the aqueous conversion of [Bi(C2O4)2(H2O)3]⁻ (distorted pentagonal bipyramidal, singlet, ligand bound by 4 carboxyl O) to [Bi(C2O4)2(H2O)2]⁻ (pentagonal pyramidal, singlet, ligand bound by 4 carboxyl O) (balanced by liquid water; ligand, in any protonation state: oxalate) was studied in PBE0-D3(BJ)/SMD//B3LYP-D4 with no outer waters (remark: not checked against measurements), where its standard Gibbs energy change at 25 °C equals -6.1 kJ mol⁻¹.
Within PBE0-D3(BJ)/SMD//B3LYP-D4 with no outer waters, the aqueous conversion of [Au(C3H2O4)(OH)(H2O)] (square planar, singlet, ligand bound by 2 carboxyl O) to [Au(C3H3O4)(OH)2] (square planar, singlet, ligand bound by 2 carboxyl O, protonated at carboxyl O) (balanced by liquid water; ligand, in any protonation state: malonate) (remark: not checked against measurements) is found to have a standard Gibbs energy change at 25 °C of 14.9 kJ mol⁻¹.